First-principles data

Fe4RhV (F-43m) was studied in r²SCAN, where its unscreened plasma energy of free electrons equals 3.29 eV, its lowest plasmon equals 9.49 eV, its plasmonic quality −ε1/ε2 at 633 nm equals 0.05, its sunlight absorbed by an opaque piece equals 38 %, its daylight through a 10 nm film equals 17 % and its mean interband ε2 from 800 to 2500 nm equals 51.

Ca2Se3Y (P-3m1) was studied in r2SCAN+rVV10, where its unscreened plasma energy of free electrons equals 3.29 eV, its least unscreened plasma energy over polarisations equals 1.59 eV, its lowest plasmon equals 1.73 eV, its interband onset equals 0.92 eV, its width of clear window above plasmon equals 1.58 eV and its sunlight absorbed by an opaque piece equals 63 %.

CaNi4Zn (F-43m) was studied in r²SCAN, where its unscreened plasma energy of free electrons equals 3.35 eV, its lowest plasmon equals 9.60 eV, its plasmonic quality −ε1/ε2 at 633 nm equals 0.57, its sunlight absorbed by an opaque piece equals 35 %, its daylight through a 10 nm film equals 26 % and its mean interband ε2 from 800 to 2500 nm equals 49.

AgCu3 (C2/c) was studied in r²SCAN, where its unscreened plasma energy of free electrons equals 8.71 eV, its least unscreened plasma energy over polarisations equals 8.59 eV, its plasmonic quality −ε1/ε2 at 633 nm equals 1.7, its sunlight absorbed by an opaque piece equals 18 %, its daylight through a 10 nm film equals 44 % and its width of hyperbolic range equals 0.00 eV.

Within r²SCAN, Al2FeNi (P4/mmm) is found to have a unscreened plasma energy of free electrons of 3.58 eV, a least unscreened plasma energy over polarisations of 2.63 eV, a lowest plasmon of 19.90 eV, a plasmonic quality −ε1/ε2 at 633 nm of 0.06, a sunlight absorbed by an opaque piece of 47 % and a daylight through a 10 nm film of 31 %.

Cu2PtSc5 (I4/mcm) was studied in r²SCAN, where its unscreened plasma energy of free electrons equals 2.18 eV, its least unscreened plasma energy over polarisations equals 1.50 eV, its lowest plasmon equals 12.74 eV, its plasmonic quality −ε1/ε2 at 633 nm equals 0.30, its sunlight absorbed by an opaque piece equals 43 % and its daylight through a 10 nm film equals 36 %.

Within r²SCAN, B2Ni7Tb3 (P6_3/mmc) is found to have a unscreened plasma energy of free electrons of 2.61 eV, a least unscreened plasma energy over polarisations of 2.55 eV, a lowest plasmon of 15.34 eV, a plasmonic quality −ε1/ε2 at 633 nm of 0.20, a sunlight absorbed by an opaque piece of 40 % and a daylight through a 10 nm film of 23 %.

InLa2Ni2 (P4/mbm) was studied in r²SCAN, where its unscreened plasma energy of free electrons equals 3.61 eV, its least unscreened plasma energy over polarisations equals 3.34 eV, its lowest plasmon equals 12.28 eV, its plasmonic quality −ε1/ε2 at 633 nm equals 0.14, its sunlight absorbed by an opaque piece equals 39 % and its daylight through a 10 nm film equals 24 %.

Au2GaY3 (P4/mmm) was studied in r²SCAN, where its unscreened plasma energy of free electrons equals 4.24 eV, its least unscreened plasma energy over polarisations equals 3.83 eV, its lowest plasmon equals 12.49 eV, its plasmonic quality −ε1/ε2 at 633 nm equals 0.23, its sunlight absorbed by an opaque piece equals 41 % and its daylight through a 10 nm film equals 31 %.

Within r2SCAN+rVV10, AsBa7Bi2O2 (I4/mmm) is found to have a unscreened plasma energy of free electrons of 1.85 eV, a least unscreened plasma energy over polarisations of 1.19 eV, a lowest plasmon of 0.96 eV, a width of clear window above plasmon of 0.00 eV, a sunlight absorbed by an opaque piece of 70 % and a daylight through a 10 nm film of 49 %.

CoSc2 (I4/mmm) was studied in r²SCAN, where its unscreened plasma energy of free electrons equals 3.16 eV, its lowest plasmon equals 12.92 eV, its sunlight absorbed by an opaque piece equals 50 %, its daylight through a 10 nm film equals 30 %, its width of hyperbolic range equals 0.00 eV and its mean interband ε2 from 800 to 2500 nm equals 22.

Within r²SCAN, Au2CaGa4Pt (R-3m) is found to have a unscreened plasma energy of free electrons of 6.05 eV, a least unscreened plasma energy over polarisations of 1.92 eV, a lowest plasmon of 13.10 eV, a plasmonic quality −ε1/ε2 at 633 nm of 0.54, a sunlight absorbed by an opaque piece of 30 % and a daylight through a 10 nm film of 21 %.

Within r²SCAN, Mg2Au2Sb (P4/mbm) is found to have a unscreened plasma energy of free electrons of 6.91 eV, a least unscreened plasma energy over polarisations of 5.98 eV, a lowest plasmon of 10.20 eV, a plasmonic quality −ε1/ε2 at 633 nm of 0.53, a sunlight absorbed by an opaque piece of 23 % and a daylight through a 10 nm film of 15 %.

V3Ga2N (P4132) was studied in r²SCAN, where its unscreened plasma energy of free electrons equals 1.30 eV, its lowest plasmon equals 18.29 eV, its sunlight absorbed by an opaque piece equals 43 %, its daylight through a 10 nm film equals 25 % and its mean interband ε2 from 800 to 2500 nm equals 50.

Cu4In (Imma) was studied in r²SCAN, where its unscreened plasma energy of free electrons equals 7.53 eV, its least unscreened plasma energy over polarisations equals 6.66 eV, its lowest plasmon equals 12.71 eV, its plasmonic quality −ε1/ε2 at 633 nm equals 1.5, its sunlight absorbed by an opaque piece equals 23 % and its daylight through a 10 nm film equals 39 %.

Ca3Sn4Zn4 (Immm) was studied in r²SCAN, where its unscreened plasma energy of free electrons equals 2.67 eV, its least unscreened plasma energy over polarisations equals 1.81 eV, its lowest plasmon equals 12.83 eV, its sunlight absorbed by an opaque piece equals 43 %, its daylight through a 10 nm film equals 13 % and its width of hyperbolic range equals 0.00 eV.

YSc3Au2 (Pmc21) was studied in r²SCAN, where its unscreened plasma energy of free electrons equals 2.00 eV, its least unscreened plasma energy over polarisations equals 1.52 eV, its lowest plasmon equals 12.54 eV, its plasmonic quality −ε1/ε2 at 633 nm equals 0.13, its sunlight absorbed by an opaque piece equals 49 % and its daylight through a 10 nm film equals 33 %.

NbIr3 (P63/mmc) was studied in r²SCAN, where its unscreened plasma energy of free electrons equals 5.27 eV, its least unscreened plasma energy over polarisations equals 4.81 eV, its sunlight absorbed by an opaque piece equals 42 %, its daylight through a 10 nm film equals 12 %, its width of hyperbolic range equals 0.00 eV and its mean interband ε2 from 800 to 2500 nm equals 25.

AgBi2Pd8 (C2/m) was studied in r²SCAN, where its unscreened plasma energy of free electrons equals 3.51 eV, its least unscreened plasma energy over polarisations equals 3.14 eV, its plasmonic quality −ε1/ε2 at 633 nm equals 0.35, its sunlight absorbed by an opaque piece equals 35 %, its daylight through a 10 nm film equals 23 % and its width of hyperbolic range equals 0.00 eV.

Ti2RuZn (P4/mmm) was studied in r²SCAN, where its unscreened plasma energy of free electrons equals 3.01 eV, its least unscreened plasma energy over polarisations equals 2.88 eV, its lowest plasmon equals 14.79 eV, its sunlight absorbed by an opaque piece equals 44 %, its daylight through a 10 nm film equals 19 % and its width of hyperbolic range equals 0.00 eV.

NbPtRu2 (P4/mmm) was studied in r²SCAN, where its unscreened plasma energy of free electrons equals 6.13 eV, its least unscreened plasma energy over polarisations equals 5.63 eV, its lowest plasmon equals 13.08 eV, its sunlight absorbed by an opaque piece equals 34 %, its daylight through a 10 nm film equals 8 % and its width of hyperbolic range equals 0.00 eV.

η-AuSn4 (Ccce) was studied in r²SCAN, where its unscreened plasma energy of free electrons equals 5.50 eV, its least unscreened plasma energy over polarisations equals 5.41 eV, its lowest plasmon equals 13.42 eV, its plasmonic quality −ε1/ε2 at 633 nm equals 0.60, its sunlight absorbed by an opaque piece equals 24 % and its daylight through a 10 nm film equals 10 %.

Ti8ON4 (P-4m2) was studied in r²SCAN, where its unscreened plasma energy of free electrons equals 2.90 eV, its least unscreened plasma energy over polarisations equals 2.85 eV, its lowest plasmon equals 14.42 eV, its plasmonic quality −ε1/ε2 at 633 nm equals 0.27, its sunlight absorbed by an opaque piece equals 40 % and its daylight through a 10 nm film equals 27 %.

Within r²SCAN, CCr2Ga (R-3m) is found to have a unscreened plasma energy of free electrons of 2.31 eV, a least unscreened plasma energy over polarisations of 1.35 eV, a lowest plasmon of 13.58 eV, a sunlight absorbed by an opaque piece of 45 %, a daylight through a 10 nm film of 23 % and a width of hyperbolic range of 0.00 eV.

antiperovskite AuCa3N was studied in r²SCAN, where its unscreened plasma energy of free electrons equals 3.50 eV, its lowest plasmon equals 6.78 eV, its sunlight absorbed by an opaque piece equals 53 %, its daylight through a 10 nm film equals 77 % and its mean interband ε2 from 800 to 2500 nm equals 13.

Within r²SCAN, Dy2Au2Sn (P42/mnm) is found to have a unscreened plasma energy of free electrons of 3.46 eV, a least unscreened plasma energy over polarisations of 2.86 eV, a lowest plasmon of 13.67 eV, a sunlight absorbed by an opaque piece of 38 %, a daylight through a 10 nm film of 20 % and a width of hyperbolic range of 0.00 eV.

Ga5Y3 (Cmcm) was studied in r²SCAN, where its unscreened plasma energy of free electrons equals 3.20 eV, its least unscreened plasma energy over polarisations equals 2.56 eV, its lowest plasmon equals 13.86 eV, its plasmonic quality −ε1/ε2 at 633 nm equals 0.03, its sunlight absorbed by an opaque piece equals 42 % and its daylight through a 10 nm film equals 27 %.

BaCu2Ir (R-3m) was studied in r²SCAN, where its unscreened plasma energy of free electrons equals 3.78 eV, its least unscreened plasma energy over polarisations equals 2.39 eV, its lowest plasmon equals 6.36 eV, its sunlight absorbed by an opaque piece equals 48 %, its daylight through a 10 nm film equals 28 % and its width of hyperbolic range equals 0.00 eV.

Within r2SCAN+rVV10, Br5N2Tl4 (C2/m) is found to have a unscreened plasma energy of free electrons of 1.26 eV, a least unscreened plasma energy over polarisations of 0.44 eV, a lowest plasmon of 8.43 eV, a sunlight absorbed by an opaque piece of 82 %, a daylight through a 10 nm film of 84 % and a width of hyperbolic range of 0.41 eV.

zeta phase FeZn13 was studied in r²SCAN, where its unscreened plasma energy of free electrons equals 4.99 eV, its least unscreened plasma energy over polarisations equals 4.60 eV, its lowest plasmon equals 12.74 eV, its plasmonic quality −ε1/ε2 at 633 nm equals 0.12, its sunlight absorbed by an opaque piece equals 32 % and its daylight through a 10 nm film equals 10 %.

Within r²SCAN, Ge3SiSr3 (C2/m) is found to have a unscreened plasma energy of free electrons of 2.35 eV, a least unscreened plasma energy over polarisations of 1.17 eV, a lowest plasmon of 12.52 eV, a sunlight absorbed by an opaque piece of 54 %, a daylight through a 10 nm film of 32 % and a width of hyperbolic range of 0.00 eV.

Nb2Ta3W (P2_1/m) was studied in r²SCAN, where its unscreened plasma energy of free electrons equals 6.96 eV, its least unscreened plasma energy over polarisations equals 5.62 eV, its lowest plasmon equals 22.57 eV, its plasmonic quality −ε1/ε2 at 633 nm equals 0.05, its sunlight absorbed by an opaque piece equals 33 % and its daylight through a 10 nm film equals 26 %.